KSCN (space group Pbcm) by r²SCAN+rVV10 -> net magnetic moment 0.00 μB per atom
gamma′-Fe3NiN by r²SCAN+rVV10 -> volume 10.6 Å³ per atom